Crystal & Space group & System & Functional & Result & experiment \\
\hline
Cs2 Cu2 Se4 Ti1 & P4$_{2}$/mcm & - & derived from HSE06, and from the study of doping limits (r2SCAN+rVV10, against HSE06's band edges) & energy span from the hole-doping limit to the electron-doping limit 1.85 eV & - \\
zircon-type lutetium orthophosphate & I4$_{1}$/amd & - & r2SCAN+U, at the ground state's structure & estimated depth of the Ce³⁺ 5d level below the conduction band edge 1.34 eV & - \\
L12 Ni$_{3}$Sn & - & (111)-oriented surface & RPA, on RPBE's structures & RPA adsorption energy of CO -1.46 eV & - \\
Y$_{2}$Ir$_{2}$O$_{7}$ (yttrium iridate) & Fd$\bar{3}$m & - & r2SCAN+rVV10 & largest site-resolved magnetic moment 0.50 μ_B; magnetic polarization J 0.18 T; modulus of the electron spin polarization P(E$_{F}$) 85 %; energy change from FM to the most stable non-FM ordering 7 meV per magnetic atom & - \\
Ca1 F6 Mg2 & P4$_{2}$/mnm & - & r2SCAN & cell volume per atom 12.4 Å³ per atom & - \\
K3AgSn3Se8 & P4/nbm & - & r2SCAN & total magnetic moment per atom 0.00 μ_B/atom & - \\
elpasolite Cs2LiYCl6 & Fm-3m & - & r2SCAN & shear elastic modulus 12 GPa; Young's modulus 31 GPa & - \\
Bi7 In8 La1 O24 & P1 & - & r2SCANh & computed bandgap energy 4.14 eV & - \\
Bi3 In5 & I4/mcm & (301)-oriented surface & r2SCAN+rVV10 & surface energy γ 0.51 J/m² & - \\
YPtBi (yttrium platinum bismuthide) & F$\bar{4}$3m & (100)-oriented surface & r2SCAN+rVV10 & surface energy γ 1.34 J/m² & - \\
Dy1 O1 Si1 & R$\bar{3}$m & - & r2SCAN & bulk modulus B 117 GPa & - \\
Ge7 O32 Tc1 Zr8 & C2 & - & r2SCAN & formation energy per atom -2.76 eV atom⁻¹ & - \\
BaYCuS3 & Cmcm & - & DD-r2SCANH with spin-orbit coupling & computed bandgap energy 2.46 eV & - \\
Mg4 O5 V1 & I4/m & - & r2SCAN+U & largest site-resolved magnetic moment 2.20 μ_B; magnetic polarization J 0.00 T; energy change from FM to the most stable non-FM ordering -41 meV per magnetic atom & - \\
Ag40BiSb7S32 & Cm & - & r2SCANh & cell volume per atom 21.3 Å³ per atom & - \\
InAs (indium(III) arsenide) & - & magnesium-for-indium substitution & the study of a defect (r2SCAN+rVV10, against HSE06's band edges) & defect formation energy at mid-gap under the most favorable growth conditions 0.60 eV & - \\
GaCr4Se8 & F-43m & - & r2SCAN & total magnetic moment per atom 0.85 μ_B/atom & - \\
Hg1 Ir2 Tb2 & C2/c & - & PBEsol & formation energy per atom -0.66 eV atom⁻¹ & - \\
Sr2SeBr2 & P-3m1 & As on Sr's site & the study of a defect in HSE06 (in r2SCAN+rVV10's lattice) & donor level below the CBM (HSE06) 1.91 eV; defect acceptor ionization energy E$_{A}$ − E$_{V}$ calculated with HSE06 2.74 eV; deepest defect level from the nearest band edge (HSE06) 1.91 eV & - \\
SnS2 & I4/mcm & - & r2SCAN+rVV10 & ρ$_{calc}$ 4.55 g/cm³; ΔE vs. competing phases 296 meV atom⁻¹; crystal binding energy relative to isolated atoms 3.43 eV atom⁻¹; N(E$_{F}$) 0.04 per eV per atom & SnS2 (P-3m1): cohesive energy 3.49 eV per atom (heats of formation); SnS2 (hexagonal, P-3m1): density 4.51 g/cm³ \\
Zr3Sn2 & P4/mbm & (221) surface & r2SCAN & surface energy γ 1.46 J/m² & - \\
Cu5S4 & I-42m & - & r2SCAN & shear elastic modulus 29 GPa; Young's modulus 79 GPa & - \\
Mg1 Nb1 Pt2 & I4/mmm & - & r2SCAN & cell volume per atom 16.1 Å³ per atom & - \\
Lu1 Mo1 O4 & P2/c & no spin & r2SCAN & cell volume per atom 11.6 Å³ per atom & - \\